In the lab, unstrained CuAlS2 (chalcopyrite, I-42d) shows a band gap of 3.5 eV (direct). When chalcopyrite copper aluminum disulfide in I-42d (-1% biaxial strain in the (110) plane) is calculated with WC, the calculated minimum direct energy gap is 1.782 eV. We ran HSE06+D3 on orthorhombic InAlS2Se in Cmc21 and found that its calculated minimum direct energy gap is 2.810 eV. We ran DFT-HSE06 on tetragonal Ag4SeF2 in I4/mmm and found that its calculated minimum direct energy gap is 3.165 eV. When a 2D form of ordered Hf0.8Zr0.2Se2 (+1.5% biaxial strain in its plane) is calculated with DFT-HSE06, the calculated minimum direct energy gap is 2.101 eV.